r2SCAN+rVV10 predicts that the (0001) surface of CaRh3Ge7 (R-3c) has a surface energy of 1.42 J/m².
r2SCAN+rVV10 predicts that AgZn2GaSe2S2 (Cm, monoclinic) has a bulk modulus of 67 GPa.